Calculated properties

1. 4H-SiC, native Si interstitial (Si(i)), 4H polytype, charge +1, spin 1/2, about C1 symmetry, nucleus: Si with 3 C at 1.84 to 1.86 Å and 6 Si at 2.31 to 2.36 Å, part of the defect, 2.36 Å from the atom with the most spin: DD-PBE0 on HSE06 geometries (remark: this charge is never the stable one; probably depends on the cell's size; sensitive to the k-mesh; the isotropic part lacks core polarization) isotropic hyperfine constant a(²⁹Si) -19.8 MHz, ²⁹Si dipolar hyperfine coupling T (A∥ = a_iso + 2T) -2.77 MHz